First-principles data

formula & case & method & remark & Fermi level above the 4H-SiC VBM at which charge states +1 and 0 have equal formation energy [eV] & Fermi level above the 4H-SiC VBM at which charge states 0 and -1 have equal formation energy [eV] \\
\hline
C on Si's site near the interface of nitrided SiO2 on the polar faces of 4H-SiC & 3.2 Å into the 4H-SiC from interface 1, the Si face, (0001), of 4H-SiC against nitrided SiO2, at a site bonded to 4 C & HISS & one site in one model; the same calculation in HSE06 missed its lab check & 0.85 & 3.03 \\